We ran LAK on r2SCAN geometries on an O atom (bonded to 1 In, 2 Ga and 1 Zn; 3.98 Å from the defect) at interstitial H (charge -1; as a hydroxyl; nearest metals Ga at 2.4 Å, In at 2.6 Å, Ga at 2.7 Å, Zn at 2.8 Å and In at 3.3 Å) in amorphous InGaZnO4 (remark: such values missed their lab check; a learned potential made the glass; it may ionize in a larger cell; metals trap two of the electrons, and in HSE06 such forms are almost never as stable as charge +1) and found that its ¹⁷O quadrupolar coupling constant C_Q is -4.18 MHz.